DFT results

| Crystal | Space group | Theory | Calculated Eg [eV] | expt. |
|---|---|---|---|---|
| cubic KI | Fm-3m | DFT (r2SCAN) | 4.63 | band gap = 6.3 eV (rocksalt, 80 K, direct, Γ15(3/2)-Γ1 interband threshold, optical absorption) |
| tetragonal ordered LiCl0.8Br0.2 | I4/mmm | DFT (r2SCAN) | 6.60 | - |